Simulation summary

Crystal, Space group, Theory, Volume per atom [Å^3/atom]
NH4Cu2Mg2Cl7, "Pc, no. 7", r2SCAN meta-GGA, 19